{"compound": "Si(110) surface with all other sites capped by H", "system": "band of the twist of SiH2 bonded to Cl and Ge (one mode per cell) at the reacting site after the step SiH2Cl2(g) → SiH2Cl* + Cl* (at two bonded surface atoms (bare Si and bare Ge)), supercell cross-section 1.3 nm²", "method": "DFT (PBEsol)", "remark": "the product may have lower forms", "band position (harmonic approximation) [cm⁻¹]": 664}
{"compound": "α-cristobalite SiO2(101) with 4.9 single silanols per nm²", "system": "band of the O-C stretch of CH3 bonded to O (mixed with the Hf-O stretch of O bonded to C and Hf; the highest in wavenumber of 3 such; one mode per cell) at the reacting site before the step O-Hf(OMe)3* + H2O → O-Hf(OH)(OMe)2* + MeOH (earlier: Hf(OMe)4 monomer binds at O-H and loses OMe as MeOH), 1.6 nm² cell", "method": "DFT (PBEsol)", "remark": "not checked against measurements", "infrared intensity per cell for polarization perpendicular to the surface [km/mol]": 170}
{"compound": "4H-SiC", "system": "Ru_Si defect, 4H polytype, charge +1, spin 1/2, on the hexagonal site of Si, about C1 symmetry, nucleus: Si with 4 C at 1.88 to 1.90 Å, 3.12 Å from the atom with the most spin", "method": "PBEsol on HSE06 geometries", "remark": "sensitive to the k-mesh", "net spin within the atom's Voronoi cell [electrons]": 0.015}
{"compound": "wz-AlN:Ca,Zr with 8.33% Ca and 8.33% Zr as percentages of all cation sites", "system": "(0001)-oriented film at -2% epitaxial strain, biaxial, one Al40Ca4Zr4N48 special quasirandom structure, uniform switching through the hexagonal layered (h-BN-type) phase", "method": "DFT (PBEsol)", "remark": "the same calculation in r2SCAN+rVV10 missed its lab check; real films switch at far lower fields", "intrinsic coercive field from the maximum slope of the switching path, forward [MV/cm]": 37.1, "intrinsic E_c from the steepest slope of the path (backward) [MV/cm]": 35.4}
{"compound": "Ar at the Σ13 (510)[001] symmetric tilt grain boundary in bcc Mo", "system": "one solute atom per 0.76 nm²", "method": "r2SCAN meta-GGA", "remark": "this method missed its lab check", "segregation energy at the most stable site, relative to a substitutional site in bulk Mo (negative = favorable segregation) [eV]": -2.50}
{"compound": "uncovered (0001) face of ruthenium", "system": "Br atom (bonded to Si) of intact adsorbed SiBr4, θ = 0.99 nm⁻²", "method": "PBEsol ΔSCF on r²SCAN+rVV10 geometries", "remark": "its lab check passed, but had no case like this; at best metastable, as a reacted form is lower; a charge-transfer final state, so the main line may lie higher", "Br 3d5/2 BE (vs. E_F, one-point calibration to experiment) [eV]": 69.89}
{"compound": "wurtzite ZnO", "space_group": "P63mc, hexagonal", "system": "Pd_Zn defect, charge 0, spin 1, about Cs symmetry, nucleus: Zn with 4 O at 1.96 to 1.98 Å, 3.16 Å from the atom with the most spin, mean of 2 alike", "method": "PBEsol on HSE06 geometries", "remark": "the isotropic part lacks core polarization", "isotropic part of the zinc-67 hyperfine coupling [MHz]": -1.14, "⁶⁷Zn dipolar hyperfine coupling T (A∥ = a_iso + 2T) [MHz]": -0.58}
{"compound": "threefold-coordinated Si atom bonded to two Si and one O, close to the HfSiO4/Si(001) interface", "system": "0.6 Å into the Si from interface 2, the lower (001) face of Si against HfSiO4, total charge 0, reaction: Si• + HCl → Si-Cl + H", "method": "RPBE", "remark": "one path at one site in one model; the released atom ends up bonded, not free; an end point may not be fully relaxed; not checked against measurements", "energy of the reaction-path starting point relative to the neutral dangling bond and HCl at infinite separation [eV]": 1.44}
{"compound": "beta-Ga2O3", "space_group": "C2/m, monoclinic", "system": "Fe_Ga–In_Ga center, charge 0, spin 5/2, on the Ga site with 6 O at a mean 2.00 Å and the Ga site with 6 O at a mean 2.00 Å, about C1 symmetry, nucleus: O with 1 Ga at 1.82 Å, 1 Fe at 1.94 Å and 1 In at 2.10 Å, 1.94 Å from the atom with the most spin", "method": "PBEsol on HSE06 geometries", "¹⁷O A_iso [MHz]": -14.2, "axial component of the ¹⁷O hyperfine tensor, (A∥ − A_iso)/2 [MHz]": -1.88, "eQV_zz/h at the ¹⁷O nucleus [MHz]": 3.61, "net spin within the atom's Voronoi cell [electrons]": 0.182}
{"compound": "2-formula-unit Ruddlesden–Popper Sr5Ti4O13 cell with 2 Al replacing Ti and 1 vacant O site", "system": "lowest-energy ordering found, relaxed to zero stress, SG C2, in-plane axes of the ideal Ruddlesden-Popper cell labeled a ≤ b", "method": "DFT (PBEsol)", "remark": "the same calculation in PBEsol on the r2SCAN+rVV10 structure missed its lab check", "high-frequency dielectric constant along a": 5.23, "clamped-ion permittivity along the b axis": 5.23, "optical permittivity ε_∞ along c": 5.10}
{"compound": "indium gallium oxide (amorphous, 1 In per 1 Ga)", "system": "O atom (bonded to 2 In and 2 Ga; 3.99 Å from the defect) at an O vacancy (charge +2; the missing O was bonded to 4 In; nearest metals In at 2.1 Å, In at 2.2 Å, In at 2.2 Å, In at 2.2 Å and Ga at 3.4 Å)", "method": "r2SCAN meta-GGA", "remark": "such values missed their lab check; a learned potential made the glass", "¹⁷O C_Q [MHz]": -3.48, "EFG asymmetry parameter η": 0.55}
{"compound": "Si DB backed by three Si atoms near the Si(001)/Al2O3 interface", "system": "0.5 Å into the Si from interface 2, the lower (001) face of Si against Al2O3, total charge 0, reaction: Si• + HF → Si-F + H", "method": "r2SCAN meta-GGA", "remark": "one path at one site in one model; an end point may not be fully relaxed; not checked against measurements", "E(separated products) − E(separated reactants) [eV]": 0.10}
{"compound": "polar orthorhombic (Pca21) Hf0.5Zr0.5O2", "system": "clamped to the polar phase's (011) plane at +3% biaxial strain, in its own lowest orientation, one quasi-random Hf16Zr16O64 cell", "method": "r2SCAN meta-GGA", "remark": "not checked against measurements", "relative energy with respect to the ferroelectric Pca2_1 film [meV per formula unit]": 0.0}
{"compound": "Ti(N(CH3)2)2Cl2 adsorbed on Si-terminated C54-TiSi2(111) precovered with 3.7 N(CH3)2 per nm²", "system": "cell cross-section 1.36 nm^2", "method": "rev-vdW-DF2", "Bader charge on the adsorbate (net) [e]": -0.10, "ΔWF on adsorption [eV]": -0.25, "upper end of the adsorbate's harmonic vibrational spectrum [cm⁻¹]": 3035}
{"compound": "Be1 Te1", "space_group": "F-43m, cubic", "system": "(100) cleavage, cleaved between atomic layers 1.42 Å apart, one surface Be-terminated and the other Te-terminated", "method": "HSE06 on r²SCAN geometries", "remark": "not checked against measurements; the clean faces are a reconstruction, which may need heat to form; may depend on the slab's thickness", "ideal work of separation to form two surfaces relaxed with (1×1) periodicity [J m⁻²]": 3.44}
{"compound": "reaction Pt(MeCp)(CH3)2* → Pt(CH3)2* + (MeCp)* on Si-terminated PtSi(011) (axes b < a < c)", "method": "harmonic transition-state theory on r²SCAN+rVV10//rev-vdW-DF2", "remark": "the same calculation in rev-vdW-DF2 missed its lab check on barriers; a pose with a barely broken bond is lower", "300 °C reverse rate constant per site at unit coverages, log10(k/s⁻¹)": 2.2}
{"compound": "monoclinic ZrO2", "system": "Mo_Zr defect, charge 0, spin 1, about C1 symmetry, nucleus: Zr with 7 O at 2.05 to 2.28 Å, 3.43 Å from the atom with the most spin", "method": "DD-PBE0 on HSE06 geometries", "remark": "hardly checked against measurements for such a metal; the isotropic part lacks core polarization", "⁹¹Zr dipolar hyperfine term T (A∥ = a_iso + 2T) [MHz]": -0.44}
{"compound": "SiO2 on Si(001)", "system": "Si atom (bonded to 3 O at 1.62 to 1.65 Å and 1 C at 1.83 Å; bonded to the added C; 3.2 Å into the amorphous SiO2 from the interface) at a Si dangling bond (backed by three O) with added CH3 (charge 0; 2.8 Å into the amorphous SiO2 from the interface) in a stack", "method": "PBEsol ΔSCF on HSE06 geometries", "remark": "atoms' shifts narrowly missed their lab check; one small model of the interface; the frozen core made Si's shifts 12% too large in test molecules; includes this model's interface dipole", "Si 2p core-level shift relative to the mean binding energy inside defect-free Si [eV]": 2.80, "Si 2p core-level shift in the initial-state approximation, relative to the average for atoms inside the silicon in the absence of the defect [eV]": 0.72, "final-state component of the Si 2p CLS (vs. defect-free Si interior average) [eV]": 2.08}
{"compound": "Mo at the fcc Ir Σ9 (221)[1-10] symmetric tilt GB", "system": "energetically preferred site, 0.89 nm² of boundary area per solute atom", "method": "r2SCAN meta-GGA", "smallest Mo-Ir spacing around the Mo solute [Å]": 2.63, "net Bader charge of the Mo solute [e]": 1.25, "V_Vor(Mo solute) [Å3]": 14.0}
{"compound": "reconstructed amorphous InGaZnO4 with OH, then OH replaced by Br at 6.9 per nm²", "system": "recoil ejection of ZnBr from the surface, kick along the outward normal to the group ZnBr as a whole with ligands that it shared with its neighbours, which has 2 Zn-O, 1 Zn-Br, 1 Br-In and 1 Br-Zn bonds to the surface and whose Zn lies 1.66 Å below the highest atom, 1.16 nm² cell at 0 K, one trajectory after a recoil of 4.775 eV, the departing fragment being the kicked atoms with any ligands that hung on them, less any that have broken away", "method": "r²SCAN molecular dynamics", "remark": "may be off, as the trajectory didn't conserve energy well; a learned potential made the glass", "fragment magnetic moment from atomic-sphere integration, t = 584.03 fs [μB]": 0.00, "fragment magnetic moment from atomic-sphere integration, t = 638.02 fs [μB]": 0.00}
{"compound": "AlH2(N(CH3)2) adsorption on Al/Ru-terminated RuAl(110)", "method": "RPBE//rev-vdW-DF2", "remark": "the same calculation in rev-vdW-DF2 missed its lab check", "binding energy to the surface (negative if bound) [eV]": -3.16, "formation energy referenced to solid Al and gas-phase CH4, NH3 and H2 [eV]": -0.39}
{"compound": "monoclinic HfO2", "system": "Si_Hf–Y_Hf center, charge 0, spin 1/2, about C1 symmetry, nucleus: Hf with 7 O at 2.02 to 2.32 Å, 2.12 Å from the atom with the most spin", "method": "r²SCAN on HSE06 geometries", "remark": "a lower, rearranged state exists; the isotropic part lacks core polarization", "¹⁷⁷Hf isotropic hyperfine parameter a_iso [MHz]": -11.3, "axial part (A∥ − A_iso)/2 of the ¹⁷⁷Hf hyperfine tensor [MHz]": 0.62}
{"compound": "gas-phase dissociative electron attachment e⁻ + LaCl3(NMe3) → LaCl2(NMe3)⁻ + Cl", "method": "PBE0-D3(BJ)//ωB97X-D3(BJ)", "remark": "not checked against measurements; a ground state's spin is unsure", "E_th (thermochemical, 0 K) [eV]": 5.14}
{"compound": "thermal ALD of Cu on Cu(111) from [CuCl]3, then AlH3(N(CH3)3)", "system": "doses: 10 Pa for 2 s then 100 Pa for 10 s, with 5 s purges", "method": "a mean-field microkinetic model on rev-vdW-DF2 (worse than guessing on published processes)", "remark": "this model missed its lab check; growth may be false or begin too cold, as the functionals may put it too far downhill; unlimited, CVD-like growth from an endless supply of gas, off the film's composition; the co-reactant alone keeps depositing its own metal", "net Cu loading per cycle at T = 200 °C [atoms/nm²]": 96, "net Cu loading per cycle at T = 300 °C [atoms/nm²]": 96, "net Cu loading per cycle at T = 400 °C [atoms/nm²]": 91}
{"compound": "wurtzite AlN", "space_group": "P63mc, hexagonal", "system": "Sb_N defect, spin state with total moment 3 μB for defect charge +3 and 2 μB for defect charge +2", "method": "HISS", "remark": "the spin is unsure; such values missed their lab check", "vertical optical emission energy, conduction band to defect, charge +3 before capture [eV]": 4.65, "vertical absorption energy for exciting an electron from the defect at charge +2 to the conduction band [eV]": 6.12, "vertical emission energy for radiative capture of a hole by the defect in charge state +2 [eV]": 0.50, "vertical photoionization energy for hole emission from charge state +3 [eV]": 1.97}
{"compound": "reaction ScCp2Cl* → ScCpCl* + (Cp)* on Al/Sc-terminated Al3Sc(111) precovered with 10.3 H per nm²", "system": "cell cross-section 2.03 nm^2", "method": "rev-vdW-DF2", "remark": "this method missed its lab check on clean surfaces' barriers; any barrier to entering the layer is left out; DFT didn't follow the whole path", "transition-state energy referenced to the vapour-phase reactant [eV]": -0.13}
{"compound": "C1 Zr1", "space_group": "Fm-3m, cubic", "system": "neutral V_Zr defect, chemical-potential range limited by precipitation of the pure elements or by vacancies forming spontaneously, without other compounds as competing phases", "method": "r2SCAN meta-GGA", "remark": "not checked against measurements; a lower resting form isn't counted; the vacancy reconstructs", "formation energy under Zr-rich conditions [eV]": 7.27, "formation energy under C-rich conditions [eV]": 6.13}
{"compound": "Hf(HCl)Cp2NCl adsorbed on Hf/N-terminated HfN(100)", "method": "RPBE//rev-vdW-DF2", "remark": "the same calculation in rev-vdW-DF2 missed its lab check; some starts fell apart, so it may be short-lived", "ΔE_form, energy zero set by solid Hf and CH4, HCl, NH3 and H2 gases [eV]": 9.37}
{"compound": "zinc blende GaAs", "system": "N_As–V_As center, spin state with total moment 0 μB for defect charge +3 and 1 μB for defect charge +2", "method": "DD-r²SCAN", "remark": "one charge is never the lowest (negative U); such values missed their lab check", "vertical optical emission energy, conduction band to defect, charge +3 before capture [eV]": 0.79, "vertical photoionization energy for hole emission from charge state +3 [eV]": 0.56}
{"compound": "dissociation of adsorbed SiFI2 into adsorbed SiFI and adsorbed I on the Si-terminated (021) surface of ZrSi2 (c < a < b setting)", "method": "optB88-vdW//rev-vdW-DF2", "remark": "the same calculation in rev-vdW-DF2 missed its lab check", "forward barrier E_a,fwd, referenced to the adsorbed reactant [eV]": 0.25}
{"compound": "O-modified monolayer MoS2 (5.7 O/nm²)", "system": "recoil ejection of SO3 from the surface, kick along the outward normal to the group SO3 as a whole with ligands that it shared with its neighbours, which has 1 S-Mo, 1 S-O and 1 O-Mo bonds to the surface and whose S lies 1.18 Å below the highest atom, 1.40 nm² cell at 0 K, one trajectory after a recoil of 3.903 eV", "method": "r²SCAN molecular dynamics", "remark": "may be off, as the trajectory didn't conserve energy well", "vertical displacement of SO3 at 19.75 fs [Å]": 0.540, "vertical displacement of SO3 at 43.72 fs [Å]": 1.00, "vertical displacement of SO3 at 79.5 fs [Å]": 1.51, "vertical displacement of SO3 at 118.5 fs [Å]": 2.00, "vertical displacement of SO3 at 160.49 fs [Å]": 2.53}
{"compound": "indium zinc oxide (amorphous, 5 In per 1 Zn)", "system": "In atom (bonded to 6 O; to 5 O without the defect; 3.88 Å from the defect) at an O vacancy holding one H (charge +1; as H on metal; the missing O was bonded to 3 In and 1 Zn; nearest metals In at 1.8 Å, In at 2.0 Å, Zn at 2.2 Å, In at 2.4 Å and In at 3.4 Å)", "method": "HSE06 on r²SCAN geometries", "remark": "such values missed their lab check, which had only other elements; a learned potential made the glass; includes a lasting rearrangement of the glass", "indium-115 quadrupolar coupling C_Q [MHz]": -268}